At the r²SCAN molecular dynamics level, the recoil ejection of GeF from the surface of initially bare Ge(100), with buckled dimers (p(2×2)), then modified (added HF: 3.1 per nm²) (kick along the outward normal to the group GeF as a whole, which has 3 Ge-Ge bonds to the surface and whose Ge lies 1.66 Å below the highest atom, 1.28 nm² cell at 0 K, one trajectory after a recoil of 6.811 eV) shows a rise of the GeF (at 143.8 fs) of 3.50 Å, a rise of the GeF (at 178.3 fs) of 4.01 Å and a rise of the GeF (at 215.8 fs) of 4.51 Å.